crystal, symmetry, case, theory, result
B4N3P, Cm, +2.4% shear strain between [010] and [100], r2SCAN meta-GGA, average nearest-neighbor distance ⟨d_NN⟩ 1.625 angstrom; min. B–1NN distance 1.580 angstrom; largest B–ligand distance in the first coordination shell 1.796 angstrom
GeTi3O8, Pmmm, using the HfTi3O8 cell parameters, r2SCAN meta-GGA, average nearest-neighbor distance ⟨d_NN⟩ 1.978 angstrom; mean distance d_avg of the 6 nearest atoms from the Ge site 1.971 angstrom
ordered NiGe0.25Si0.75, Pm, "ε_biax = -3% in the (001) plane, all other strains zero", DFT (PBEsol), average nearest-neighbor distance ⟨d_NN⟩ 2.241 angstrom; min. Ge–1NN distance 2.283 angstrom; largest Ge–ligand distance in the first coordination shell 2.621 angstrom
zincblende Sn0.5Ge0.5, -, under +2.25% shear between [110] and [001], DFT (PBE), average nearest-neighbor distance ⟨d_NN⟩ 2.678 angstrom; min. Ge–1NN distance 2.678 angstrom; largest Ge–ligand distance in the first coordination shell 2.697 angstrom